* alpha-alumina in R3̄c, fluorine–calcium defect pair (F(O)–Ca(Al)), charge +1, spin 1/2, about C1 symmetry, nucleus: Al with 6 O at 1.80 to 2.03 Å, 2.0 Å from the atom with the most spin: DD-PBE0 on HSE06 geometries (remark: the isotropic part lacks core polarization) isotropic hyperfine parameter a for ²⁷Al -15.7 MHz, ²⁷Al anisotropic hyperfine constant b (A∥ = a + 2b) -0.54 MHz
* AlN (aluminum nitride), hafnium replacing aluminum, charge -1, spin 1, about Cs symmetry, nucleus: Al with 4 N at 1.81 to 1.90 Å, 3.24 Å from the atom with the most spin, mean of 2 alike: r2SCAN on HSE06 geometries (remark: the ground state is unsure; the isotropic part lacks core polarization) isotropic hyperfine parameter a for ²⁷Al 39.5 MHz, ²⁷Al anisotropic hyperfine constant b (A∥ = a + 2b) 1.61 MHz